First-principles data

Ga3AlP4 in #215, cobalt at the aluminum position, ordered alloy by HSE06 (remark: this method missed its lab check) → maximum stable charge state 0.00 e, lowest stable defect charge state -1 e
YAG (Y3Al5O12) in #230, vanadium at the aluminum position, Wyckoff site 16a, coordination number 6 with O ligands, mean distance 1.92 Å, each chemical potential equal to the energy per atom of the pure element by rev-vdW-DF2 with HSE06 band edges (remark: not checked against measurements) → ΔHf (EF = E_VBM + Eg/2) 2.01 eV, lowest-formation-energy charge state at midgap 1 e
gaseous CoF(iPr-amd), name: (N,N'-diisopropylacetamidinato)fluorocobalt by PBE0-D3(BJ)//ωB97X-D3(BJ) (remark: not checked against measurements) → vertical EA 0.31 eV, EA (adiabatic) 0.67 eV, anion VDE 1.30 eV
AlN(0001) with three of every four top Al atoms bonded to OH and the fourth to H2O, recoil ejection of Al(OH2) from the surface, COM kick to Al(OH2) along the outward normal, 3 Al-N bonds to slab, group's Al at depth 2.36 Å from topmost atom, A_cell = 1.00 nm², T = 0 K by r2SCAN molecular dynamics (remark: not checked against measurements) → est. post-escape outward K.E. of Al (recoil energy 25.23 eV) 0.53 eV, est. post-escape outward K.E. of Al (recoil energy 26.62 eV) 1.31 eV
ZnO, pair made of silver at the zinc position and interstitial lithium, lowest formation energy configuration for each q by HSE06 (remark: not checked against measurements) → V_rel (q = +1, EF = VBM) 12.2 Å^3, relaxation volume in charge state +1 with the Fermi level at the conduction band minimum 14.7 Å^3, sensitivity of the defect formation energy to biaxial tensile strain in the (001) plane, charge state +1, electron chemical potential at the VBM -88 meV/%, dE_f/dε for uniaxial stress ∥ [100] (ε > 0 in tension, q = +1, EF = E_VBM, min. over orientations) -42 meV/%, max ∂E_form/∂ε for [100] uniaxial stress, tension positive, maximum taken over orientations, charge state q = +1, εF = VBM -16 meV/%
Ge, substitutional platinum by HSE06 (remark: an unsure finite-size correction; unreliable, as a larger cell changes the relaxation energy greatly; this method missed its lab check on levels) → lattice relaxation energy for hole capture by the -1 charge state 0.12 eV
Ru in #194, N_i–S_Ru defect pair, supercell size: 96 sites by RPBE on rescaled r2SCAN geometries (remark: not checked against measurements; the interaction reaches far, so further shells and periodic images may matter; only an order of magnitude, with no vibrational entropy) → log₁₀ K_pair at 100 °C (dilute-limit equilibrium ratio of pair concentration to the product of isolated-solute concentrations, all per host atom) 12.9, log₁₀ K_pair at 400 °C (dilute-limit equilibrium ratio of pair concentration to the product of isolated-solute concentrations, all per host atom) 7.3
amorphous Ga-Zn-O with Ga:Zn = 2:1, O atom (bonded to 2 Ga and 1 Zn at 1.84 to 1.97 Å), defect-free, melt-quenched sample 8 by r2SCAN with semicore states (remark: such values missed their lab check; a learned potential made the glass) → ¹⁷O C_Q 5.18 MHz
MoCl5 adsorbed on hydroxylated β-Ga2O3(010), with 5.8 terminal OH and 5.8 bridging OH per nm², coverage 0.73 per nm², intact by RPBE-D3//r2SCAN+rVV10 (remark: not checked against measurements; at best metastable, as a reacted form is lower in r2SCAN+rVV10; a bond of the surface opens) → Ead (negative values indicate attraction to the surface) -1.85 eV
single Au atom adsorbed on Mo(100) by transition-state theory on r2SCAN+rVV10 with PBEsol's prefactor (remark: this method missed its lab check on barriers; the slab's magnetism may be an artefact) → site-to-site jump frequency per path along the easiest direction at 25 °C 2600 s⁻¹, site-to-site jump frequency per path along the easiest direction at 100 °C 150000 s⁻¹, site-to-site jump frequency per path along the easiest direction at 250 °C 1.5e+07 s⁻¹, site-to-site jump frequency per path along the easiest direction at 400 °C 1.9e+08 s⁻¹
hydrogen-terminated silicon (100)-(2×1) with one hydrogen atom at each end of every dimer, band of the Si-H stretch of SiH bonded to three Si (3 modes per cell) at the reacting site after the step Si-H* + Hf(OMe)4 → Si-Hf(OMe)3* + MeOH, computational cell 1.2 nm² in area by r2SCAN+rVV10 (remark: the product may have lower forms) → ω_harm (intensity-weighted mean) 2133 1/cm, 0→1 transition wavenumber (Morse oscillator estimate) 2052 1/cm, harmonic frequency of the deuterated isotopologue (D replacing H) 1534 1/cm
α-cristobalite SiO2(101) with 4.9 single silanols per nm², C atom (in C4H12NOSi; bonded to N and 3 C) of the adsorbed product of the step O-SiH2(NHtBu)* + OH → O-SiH(NHtBu)(OH)* + H (earlier: SiH2(NHtBu)2 binds at O-H and loses NHtBu as tBuNH2), coverage 0.61 per nm² by r2SCAN ΔSCF on r2SCAN+rVV10 geometries (remark: its lab check passed, but had no case like this; the product may have lower forms) → EB(C 1s) (adsorbate-free surface E_vac = 0, calibrated to one experimental line) 291.62 eV
wurtzite AlN with Mg and Zr substituting for 12.5% and 12.5% of all cations, respectively, and occupying entire [0001] cation columns, Al36Mg6Zr6N48 cell at zero stress, uniform ferroelectric switching through the h-BN-like structure by r2SCAN+rVV10 → average anion displacement during polarization switching, measured against the cations 1.087 Å, mean effective charge of an anion over its switching displacement -2.95 e
amorphous In-Zn-O with In:Zn = 2:1, O atom (bonded to 2 In and 1 Zn at 1.94 to 2.08 Å), defect-free, melt-quenched sample 6 by r2SCAN with semicore states (remark: such values missed their lab check; a learned potential made the glass) → ¹⁷O C_Q 4.88 MHz
a Si dangling bond (backed by two C and one O) near the interface of SiO2 on 3C-SiC(001), 0.8 Å into the 3C-SiC from interface 1, total charge +1, reaction: Si-H + H in a bond of the channel → bare Si + H2 by r2SCAN (remark: one path at one site in one model; the bonds that change differ from those named; more than one step, with one saddle converged; the same calculation in HSE06 missed its lab check) → energy barrier from the initial state to the transition state 1.41 eV, activation energy of the reverse reaction 1.35 eV
Ta4N5 in #87, fluorine hopping between interstitial positions, F kicks out N and takes its lattice site en route by RPBE on rescaled r2SCAN geometries (remark: not checked against measurements; the barrier for three-dimensional diffusion is at rougher settings; one hop wasn't confirmed by a DFT saddle, so a barrier may be higher) → classical energy barrier to three-dimensional migration (no ZPE) 3.38 eV, activation energy for three-dimensional migration including r2SCAN zero-point energy 3.37 eV
fluorinated monoclinic HfO2(-111), with 18.3 F per nm², after adding 3.1 HF per nm², one impact of a neutral 25 eV Ar atom, incident along the normal, on a line that passes 1.60 Å from F 2.5 Å below the top and 0.76 Å from F 3.6 Å below the top, slab at 0 K, depths below the host's highest atom, negative above it by r2SCAN molecular dynamics (remark: the total energy wasn't well conserved; one trajectory, not a mean) → kinetic energy (KE) of the bombarding particle after 36.8 fs 22.53 eV, kinetic energy (KE) of the bombarding particle after 43 fs 17.24 eV, kinetic energy (KE) of the bombarding particle after 48.4 fs 8.91 eV, kinetic energy (KE) of the bombarding particle after 88.4 fs 2.50 eV, kinetic energy (KE) of the bombarding particle after 185.9 fs 1.70 eV, kinetic energy (KE) of the bombarding particle after 286.4 fs 2.10 eV
one H atom on free-standing monolayer H-phase MoS2 with a single S → O substitution in the upper S layer by rev-vdW-DF2 on r2SCAN+rVV10 geometries (remark: barely checked against measurements) → E(host) + E(free atom) − E(host + atom) at the lowest-energy site 1.29 eV, E_ads(½ H2) at the deepest site 1.14 eV, ΔE vs a pristine-sheet adatom (deepest site) -0.50 eV
reaction N2H4* → 2 NH2* on Rh(111) precovered with 2.5 Me-amd per nm², 1.57 nm² cell, Me-amd: N,N'-dimethylacetamidinate by r2SCAN+rVV10//rev-vdW-DF2 (remark: the same calculation in rev-vdW-DF2 missed its lab check on clean surfaces' barriers; the slab's lower magnetic state isn't used; the clean surface's cell may differ in width) → ΔΔE_TS (covered − clean, each vs. gas phase) 0.39 eV
decomposition of Co(CH2CHCH2)(CO)3* to Co(CH2CHCH2)(CO)2* + CO* on I-covered Co/Si-terminated CoSi(100) at 5.1 I/nm², slab area 1.56 × 10⁻¹⁴ cm² per cell by harmonic transition-state theory on r2SCAN+rVV10//rev-vdW-DF2 (remark: the same calculation in rev-vdW-DF2 missed its lab check on clean surfaces' barriers; the slab's lower magnetic state isn't used; may be too fast, as any rise to the separated fragments isn't counted) → lg(k_fwd/s⁻¹) at 200 °C -8.3, lg(k_fwd/s⁻¹) at 300 °C -5.1, lg(k_fwd/s⁻¹) at 400 °C -2.8, decadic logarithm of the reactive sticking coefficient at 300 °C in the absence of blocking by the layer -18.8
VSi2 in #180, fluorine hopping between interstitial positions, along the slowest direction, in the (001) plane by PBEsol + harmonic transition-state theory on rescaled r2SCAN geometries and vibrations (remark: not checked against measurements; most of the impurity would be trapped at vacancies, so a measured diffusivity would be lower; reaching this path from the most stable site may cost more) → log10 of the diffusion coefficient in m²/s at 100 °C -13.7, log10 of the diffusion coefficient in m²/s at 400 °C -10.5, log10 of the diffusion coefficient in m²/s at 800 °C -9.0, activation energy for diffusion from the Arrhenius slope at 400 °C 0.54 eV, log10 D0 (D0 in m²/s, T = 400 °C) -6.4
vitreous Na2Si2O5, reaction Si-O + HF → Si-F + H-O of one molecule with one Si-O bond, one typical bond, r = 1.67 Å, θ(Si–O–Si) = 128°, nearest neighbors of attacked Si: 4 O, of leaving O: 2 Si by rev-vdW-DF2 on r2SCAN+rVV10 geometries (remark: barely checked against measurements; a learned potential made the glass; other bonds change too; probably about 0.2 eV too low, to judge by coupled cluster on molecules; the search is unsure in glasses with a metal; the highest of 2 saddles; includes the molecule's move from another atom, where it may react more easily) → Ea (from the molecule's lowest state next to the bond) 1.65 eV
NbAl3 in I4/mmm, Ge migration by the vacancy mechanism, on Al's site, paired with a vacancy of Al, rich limits set by the pure elements or spontaneous vacancies, ignoring other compounds by optB86b-vdW on r2SCAN geometries (remark: the same calculation in r2SCAN missed its lab check; diffusion in real samples may be far faster) → Ea for diffusion, equilibrium cv, Nb-rich 2.26 eV, Ea for diffusion, equilibrium cv, Al-rich 2.82 eV
phosphosilicate glass (P/Si molar ratio 0.125, simulated as Si32P4O74), reaction Si-O + CH3OH → Si-OCH3 + H-O of one molecule with one Si-O bond, one typical bond, r = 1.61 Å, θ(Si–O–Si) = 162°, nearest neighbors of attacked Si: 4 O, of leaving O: 2 Si by PBE0-D3(BJ) on r2SCAN+rVV10 geometries (remark: the same calculation in r2SCAN+rVV10 missed its lab check on reaction energies; the glass is a bond-switching model) → reaction energy ΔE referenced to the isolated molecule and the bare glass, negative if favorable 0.76 eV